Calculated properties

Compound, Space group, System, Theory, Result
Ni-Al compound Ni₃Al₄, "C2/m, No. 12", +1.5% shear strain between [001] and [010], EAM (force field), total energy per atom referenced to zero strain 0.472 meV/atom; σ_shear 0.726 GPa
GaIn₄P₃As₂, "R3m, No. 160", "+2.4% biaxial strain in the (0001) plane, other dimensions held", PBE+D3, total energy per atom referenced to zero strain 12.75 meV/atom; mean in-plane stress (negative in compression) 3.032 GPa